DFT results

rVV10 gives a tin-on-titanium substitution in Br2 I1 Ti1 [Cmcm] (1/8 substitution) a substitution energy of 1.96 eV.
MACE-MPA-0 (machine-learned potential) gives Ge substituting for Co in Co2FeSi [Fm-3m] (1 in 16) a substitution energy of 2.20 eV.
r2SCAN predicts that a gold-on-zinc substitution in Ge2 Hf2 Pd1 Zn1 [Pmc2_1] (1/4 substitution) has a substitution energy of -0.23 eV.
r²SCAN+SOC gives a tellurium-on-antimony substitution (next to 4 Al) in Al3 As3 In2 Sb2 [Imm2] (1/10 substitution) (remark: doubtful: it includes the strain energy of another functional's geometry) a substitution energy of 0.34 eV.
r2SCAN predicts that B substituting for Zn in Mg5ZnO6 [R32] (1 in 4) has a substitution energy of 2.06 eV.
HSE06 gives Zr substituting for Ag (5-fold site) in Ag6SiSO8 [I41/amd] (1 in 12) (remark: doubtful: it includes the strain energy of another functional's geometry) a substitution energy of -4.46 eV.
PBEsol gives a silicon-on-oxygen substitution (site 6 of 8) in triclinic BiNbO4 (1/16 substitution) a substitution energy of 6.55 eV.
r²SCAN+D3(BJ) gives a germanium-on-aluminum substitution in Al1 Cu2 Ga1 Te4 [I-4] (1/4 substitution) (remark: doubtful: it includes the strain energy of another functional's geometry) a substitution energy of 1.80 eV.